Simulation summary

PBEsol predicts that W2Co2NiRh (C2, No. 5) ((001) biaxial strain, ε = -1.6%) has a calculated bandgap of 0.0 eV.